Computed values

[r2SCAN+rVV10 shifted to the HSE06 gap] Rb2Sn3Br8 in C2/m, #12: refractive index at 589 nm (nearly perpendicular to the bc plane) = 2.10, refractive index at 589 nm (along b) = 2.10, refractive index at 589 nm (at 7° from c) = 2.14
[r2SCAN shifted to the HSE06 gap] Ca4O3F2 in C2/m, #12: refractive index at 589 nm (at 59° from a) = 1.67, refractive index at 589 nm (at 25° from c) = 1.69, refractive index at 589 nm (along b) = 1.70